{"compound": "SnSb₂Te₄", "space_group": "R3̄m, no. 166", "system": "Au_Sb, 1 in 8", "method": "rVV10", "unit-cell parameter a [Å]": 4.401, "length of lattice vector c [Å]": 41.48, "mean dopant-site bond length (CN = 6) [Å]": 3.080, "relative change in mean atomic volume [%]": -2.672}
{"compound": "ordered Si₀.₅Ge₀.₅", "space_group": "Pmm2, no. 25", "method": "HSE06", "calculated maximum gap around the Fermi energy [eV]": 1.032, "calculated E_gap (HOMO-LUMO) [eV]": 1.032, "measured": "Si0.5Ge0.5 (alloy, amorphous): optical gap = 1.43 eV (film, hydrogenated a-Si,Ge:H, about 50 at.% Ge, magnetron sputtered, Tauc plot)"}